DFT results

Formula & Case & Functional & Hirshfeld charge on the Pd atom [e] & Hirshfeld charge on the cyclopentadienyl ligand [e] & Hirshfeld charge on the lone H on the central Pd [e] & Hirshfeld spin population on the Pd atom & Hirshfeld spin population on the cyclopentadienyl ligand & Hirshfeld spin population on the lone H on the central Pd \\
\hline
gaseous PdCpH⁻ & doublet, anion of: (cyclopentadienyl)hydridopalladium & ωB97X-D3(BJ) & 0.24 & -0.90 & -0.34 & 0.78 & 0.14 & 0.09 \\